Computed values

With DFT-PBEsol, we obtain for FeYSi (P4/nmm, no. 129) a logarithmic mean energy of the phonons that couple of 20.2 meV, a London penetration depth without defects of 76 nm, a coherence length without defects of 604 nm and a product of λ and the phonons' mean square energy of 249 meV².